First-principles data

single Pt atom adsorbed at an A-type, square-microfaceted step of Ir(111) by transition-state theory on PBEsol with r²SCAN+rVV10's prefactor (remark: the same calculation in r2SCAN+rVV10 missed its lab check on barriers; the prefactor is assumed, and may be tenfold off) => single-path rate of adatom descent at the step via atomic exchange at 25 °C 0.023 s⁻¹, single-path rate of adatom descent at the step via atomic exchange at 100 °C 14 s⁻¹, single-path rate of adatom descent at the step via atomic exchange at 250 °C 21000 s⁻¹, single-path rate of adatom descent at the step via atomic exchange at 400 °C 1.2e+06 s⁻¹
single Mg atom adsorbed at an A-type, square-microfaceted step of Al(111) by transition-state theory on r²SCAN+rVV10 (remark: this method missed its lab check on barriers; the prefactor is assumed, and may be tenfold off; only a scale, as the barrier is under 3 kT) => single-path rate of adatom descent at the step via atomic exchange at 250 °C 1.2e+11 s⁻¹, single-path rate of adatom descent at the step via atomic exchange at 400 °C 2.1e+11 s⁻¹
a single Ta adatom at a close-packed step of Pt(100) by transition-state theory on r²SCAN+rVV10 (remark: this method missed its lab check on barriers; the adatom is metastable, as it's lower once it enters or rearranges the surface; the program warned about an electronic state; the prefactor is assumed, and may be tenfold off) => single-path rate of adatom descent at the step via atomic exchange at 25 °C 2.8e+09 s⁻¹, single-path rate of adatom descent at the step via atomic exchange at 100 °C 1.1e+10 s⁻¹, single-path rate of adatom descent at the step via atomic exchange at 250 °C 5.4e+10 s⁻¹, single-path rate of adatom descent at the step via atomic exchange at 400 °C 1.3e+11 s⁻¹
single Au atom adsorbed at the B step edge (triangular microfacet) of Rh(111) by transition-state theory on RPBE with PBEsol's prefactor (remark: the same calculation in r2SCAN+rVV10 missed its lab check on barriers; the prefactor is assumed, and may be tenfold off) => single-path rate of adatom descent at the step via atomic exchange at 25 °C 0.072 s⁻¹, single-path rate of adatom descent at the step via atomic exchange at 100 °C 33 s⁻¹, single-path rate of adatom descent at the step via atomic exchange at 250 °C 34000 s⁻¹, single-path rate of adatom descent at the step via atomic exchange at 400 °C 1.6e+06 s⁻¹
a single Pd adatom at a B step (with a triangular microfacet) of Ti(0001) by transition-state theory on r²SCAN+rVV10 with PBEsol's prefactor (remark: this method missed its lab check on barriers; the prefactor is assumed, and may be tenfold off) => single-path rate of adatom descent at the step via atomic exchange at 25 °C 6.5e+06 s⁻¹, single-path rate of adatom descent at the step via atomic exchange at 100 °C 8.4e+07 s⁻¹, single-path rate of adatom descent at the step via atomic exchange at 250 °C 1.6e+09 s⁻¹, single-path rate of adatom descent at the step via atomic exchange at 400 °C 7.9e+09 s⁻¹
a single Ru adatom at a B step (with a triangular microfacet) of Au(111) by transition-state theory on RPBE with r²SCAN+rVV10's prefactor (remark: the same calculation in r2SCAN+rVV10 missed its lab check on barriers; a lower site may have been missed; the adatom is metastable, as it's lower once it enters or rearranges the surface; the prefactor is assumed, and may be tenfold off; only a scale, as the barrier is under 3 kT) => single-path rate of adatom descent at the step via atomic exchange at 25 °C 1.6e+12 s⁻¹, single-path rate of adatom descent at the step via atomic exchange at 100 °C 1.7e+12 s⁻¹, single-path rate of adatom descent at the step via atomic exchange at 250 °C 1.9e+12 s⁻¹, single-path rate of adatom descent at the step via atomic exchange at 400 °C 1.9e+12 s⁻¹
Hf monomer at a close-packed step on Mo(110) by transition-state theory on RPBE with r²SCAN+rVV10's prefactor (remark: the same calculation in r2SCAN+rVV10 missed its lab check on barriers; the prefactor is assumed, and may be tenfold off) => single-path rate of adatom descent at the step via atomic exchange at 25 °C 0.00053 s⁻¹, single-path rate of adatom descent at the step via atomic exchange at 100 °C 0.65 s⁻¹, single-path rate of adatom descent at the step via atomic exchange at 250 °C 2200 s⁻¹, single-path rate of adatom descent at the step via atomic exchange at 400 °C 190000 s⁻¹
single Au atom adsorbed at the B step edge (triangular microfacet) of Mg(0001) by transition-state theory on PBEsol with r²SCAN+rVV10's prefactor (remark: the same calculation in r2SCAN+rVV10 missed its lab check on barriers; the adatom is metastable, as it's lower once it enters or rearranges the surface; the prefactor is assumed, and may be tenfold off; only a scale, as the barrier is under 3 kT) => single-path rate of adatom descent at the step via atomic exchange at 25 °C 1.1e+12 s⁻¹, single-path rate of adatom descent at the step via atomic exchange at 100 °C 1.2e+12 s⁻¹, single-path rate of adatom descent at the step via atomic exchange at 250 °C 1.3e+12 s⁻¹, single-path rate of adatom descent at the step via atomic exchange at 400 °C 1.3e+12 s⁻¹
single Fe atom adsorbed at the B step edge (triangular microfacet) of Ag(111) by transition-state theory on r²SCAN+rVV10 (remark: this method missed its lab check on barriers; the prefactor is assumed, and may be tenfold off) => single-path rate of adatom descent at the step via atomic exchange at 25 °C 4.5e+10 s⁻¹, single-path rate of adatom descent at the step via atomic exchange at 100 °C 9.7e+10 s⁻¹